Calculated properties

Calculations on the vacancy-C pair (Vac_{O}–C_{O}) in m-HfO2 (charge -1, spin 1/2, on the O site with 4 Hf at a mean 2.20 Å and the O site with 3 Hf at a mean 2.08 Å, about C1 symmetry, nucleus: O with 4 Hf at 2.10 to 2.26 Å, 2.1 Å from the atom with the most spin) with DFT-HSE06 yield an oxygen-17 hyperfine interaction tensor eigenvalue closest to zero of -6.15 MHz, a ¹⁷O principal hyperfine coupling constant (middle by magnitude) of -6.35 MHz, a largest-magnitude principal value of the ¹⁷O hyperfine tensor of -11.2 MHz and an A_iso^core(¹⁷O) of 0.95 MHz.
With DFT-HSE06, we obtain for a vacancy of O in α-quartz SiO2 (P3221) (charge +1, spin 1/2, about C1 symmetry, nucleus: O with 2 Si at 1.61 Å, 3.58 Å from the atom with the most spin) (remark: this charge is never the stable one) an oxygen-17 hyperfine interaction tensor eigenvalue closest to zero of -2.56 MHz, a ¹⁷O principal hyperfine coupling constant (middle by magnitude) of -2.60 MHz, a largest-magnitude principal value of the ¹⁷O hyperfine tensor of -4.60 MHz and an A_iso^core(¹⁷O) of 0.32 MHz.
With DFT-HSE06, we obtain for Au on the Zn site (Au_{Zn}) in ZnO (charge 0, spin 1/2, about Cs symmetry, nucleus: O with 3 Zn at 1.97 to 1.98 Å and 1 Au at 2.25 Å, 2.25 Å from the atom with the most spin) an oxygen-17 hyperfine interaction tensor eigenvalue closest to zero of -37.7 MHz, a ¹⁷O principal hyperfine coupling constant (middle by magnitude) of -37.9 MHz, a largest-magnitude principal value of the ¹⁷O hyperfine tensor of -149 MHz and an A_iso^core(¹⁷O) of 31.5 MHz.
With DFT-HSE06, we obtain for Ga on the Al site (Ga_{Al}) in alpha-Al2O3 (R-3c) (charge +1, spin 1/2, about C1 symmetry, nucleus: O with 3 Al at 1.87 to 1.95 Å and 1 Ga at 2.04 Å, 2.67 Å from the atom with the most spin) an oxygen-17 hyperfine interaction tensor eigenvalue closest to zero of 2.59 MHz, a ¹⁷O principal hyperfine coupling constant (middle by magnitude) of 2.72 MHz, a largest-magnitude principal value of the ¹⁷O hyperfine tensor of -10.1 MHz and an A_iso^core(¹⁷O) of 3.27 MHz.
Calculations on interstitial O (O_{i}) in monoclinic HfZrO4 (Pc) (polar orthorhombic phase, Hf and Zr in alternate (001) planes, charge -1, spin 1/2, about C1 symmetry, nucleus: O with 1 O at 2.00 Å, 2 Hf at 2.07 to 2.44 Å and 2 Zr at 2.11 to 2.87 Å, part of the defect and with the most spin) with DFT-HSE06 (remark: this charge is never the stable one) yield an oxygen-17 hyperfine interaction tensor eigenvalue closest to zero of 25.5 MHz, a ¹⁷O principal hyperfine coupling constant (middle by magnitude) of 27.0 MHz, a largest-magnitude principal value of the ¹⁷O hyperfine tensor of -243 MHz and an A_iso^core(¹⁷O) of 77.8 MHz.
With DFT-HSE06, we obtain for N on the O site (N_{O}) in beta-Ga2O3 (C2/m) (charge 0, spin 1/2, on the O site with 3 Ga at a mean 1.87 Å, about Cs symmetry, nucleus: O with 3 Ga at 1.85 to 1.96 Å, 2.68 Å from the atom with the most spin) an oxygen-17 hyperfine interaction tensor eigenvalue closest to zero of -11.0 MHz, a ¹⁷O principal hyperfine coupling constant (middle by magnitude) of -11.0 MHz, a largest-magnitude principal value of the ¹⁷O hyperfine tensor of -37.7 MHz and an A_iso^core(¹⁷O) of 7.21 MHz.
Calculations on Os on the Ga site (Os_{Ga}) in monoclinic InGaZnO4 (P2/m) (Ga and Zn ordered in rows, charge +3, spin 1, about Cs symmetry, nucleus: O with 1 Os at 1.80 Å, 1 Ga at 2.10 Å and 1 Zn at 2.19 Å, 1.8 Å from the atom with the most spin, mean of 2 alike) with DFT-HSE06 yield an oxygen-17 hyperfine interaction tensor eigenvalue closest to zero of 5.57 MHz, a ¹⁷O principal hyperfine coupling constant (middle by magnitude) of 7.40 MHz, a largest-magnitude principal value of the ¹⁷O hyperfine tensor of -35.5 MHz and an A_iso^core(¹⁷O) of 9.99 MHz.
Calculations on Al on the Ge site (Al_{Ge}) in argutite (GeO2) (charge 0, spin 1/2, about Cs symmetry, nucleus: O with 3 Ge at 1.87 to 1.93 Å, 2.65 Å from the atom with the most spin, mean of 2 alike) with DFT-HSE06 yield an oxygen-17 hyperfine interaction tensor eigenvalue closest to zero of 2.28 MHz, a ¹⁷O principal hyperfine coupling constant (middle by magnitude) of 2.62 MHz, a largest-magnitude principal value of the ¹⁷O hyperfine tensor of -9.32 MHz and an A_iso^core(¹⁷O) of 2.90 MHz.
With DFT-HSE06, we obtain for P on the Si site (P_{Si}) in sinoite (Si2N2O) (charge 0, spin 1/2, about C1 symmetry, nucleus: O with 2 Si at 1.61 Å, 3.82 Å from the atom with the most spin) (remark: this charge is never the stable one) an oxygen-17 hyperfine interaction tensor eigenvalue closest to zero of -6.50 MHz, a ¹⁷O principal hyperfine coupling constant (middle by magnitude) of -6.79 MHz, a largest-magnitude principal value of the ¹⁷O hyperfine tensor of -8.55 MHz and an A_iso^core(¹⁷O) of 0.29 MHz.
With DFT-HSE06, we obtain for O on C's site next to P on Si's site in 4H-SiC (P63mc) (4H polytype, charge +2, spin 1/2, on the hexagonal site of C and the quasi-cubic site of Si, about Cs symmetry, nucleus: O with 3 Si at 1.84 Å, part of the defect, 2.62 Å from the atom with the most spin) an oxygen-17 hyperfine interaction tensor eigenvalue closest to zero of -83.1 MHz, a ¹⁷O principal hyperfine coupling constant (middle by magnitude) of -83.1 MHz, a largest-magnitude principal value of the ¹⁷O hyperfine tensor of -113 MHz and an A_iso^core(¹⁷O) of 6.78 MHz.
Calculations on interstitial Zr (Zr_{i}) in baddeleyite (ZrO2) (charge +1, spin 1/2, about C1 symmetry, nucleus: O with 5 Zr at 2.16 to 2.44 Å and 1 O at 2.45 Å, 2.44 Å from the atom with the most spin) with DFT-HSE06 yield an oxygen-17 hyperfine interaction tensor eigenvalue closest to zero of -8.41 MHz, a ¹⁷O principal hyperfine coupling constant (middle by magnitude) of -9.65 MHz, a largest-magnitude principal value of the ¹⁷O hyperfine tensor of -11.6 MHz and an A_iso^core(¹⁷O) of -0.20 MHz.
With DFT-HSE06, we obtain for P on Si's site in HfSiO4 (I41/amd) (charge 0, spin 1/2, about C2 symmetry, nucleus: O with 1 Si at 1.63 Å and 2 Hf at 2.12 to 2.26 Å, 3.31 Å from the atom with the most spin, mean of 2 alike) (remark: this charge is never the stable one) an oxygen-17 hyperfine interaction tensor eigenvalue closest to zero of -5.68 MHz, a ¹⁷O principal hyperfine coupling constant (middle by magnitude) of -5.80 MHz, a largest-magnitude principal value of the ¹⁷O hyperfine tensor of -8.65 MHz and an A_iso^core(¹⁷O) of 0.43 MHz.